- ordered In₀.₂₅Ga₀.₇₅ (I4/mmm, #139): DFT-PBEsol D(E) averaged from about 0.2 eV below to about 0.2 eV above EF 0.374 states/eV per atom, average electron speed at the Fermi level 15.00 10⁵ m/s, Voigt–Reuss–Hill shear modulus 6.08 GPa, Hill-averaged Young's modulus 17.59 GPa, c11 64.30 GPa, c12 58.91 GPa
- (010) Fe₅PtPdNi₃ surface (Amm2, #38), 5.4 Å slab: SOGGA D(E) averaged from about 0.2 eV below to about 0.2 eV above EF 0.966 states/eV per atom, maximum local spin moment 3.064 Bohr magnetons
- TaWMo, (100)-oriented film, ≈13 Å thick, Mo → Ti substitution at the outermost Mo sites: DFT-HSE06 D(E) averaged from about 0.2 eV below to about 0.2 eV above EF 0.702 states/eV per atom
- (112̄0) BaSc₂S₃ surface (P3̄m1, #164), 7.6 Å slab: DFT-PBEsol D(E) averaged from about 0.2 eV below to about 0.2 eV above EF 0.526 states/eV per atom
- NiCuTe, (001)-oriented film, roughly 12 angstroms thick, using the ordered phase's crystallographic axes: DFT-HSE06 D(E) averaged from about 0.2 eV below to about 0.2 eV above EF 0.386 states/eV per atom
- V5Mo4Rh (P4/mmm), (101) surface, 11.9 Å film: HSE12s D(E) averaged from about 0.2 eV below to about 0.2 eV above EF 0.676 states/eV per atom
- (112̄0) IrCo surface (P6̄m2, #187), 7.9 Å slab: DFT-PBEsol D(E) averaged from about 0.2 eV below to about 0.2 eV above EF 1.647 states/eV per atom, spin polarisation of the electronic states near the Fermi level -21.27 %, maximum local spin moment 1.777 Bohr magnetons
- Y₃Pt₂Ni, (110)-oriented film, ~12 Å thick ({110} of the parent cubic lattice), outermost Pt replaced by Co: DFT-PBEsol D(E) averaged from about 0.2 eV below to about 0.2 eV above EF 0.783 states/eV per atom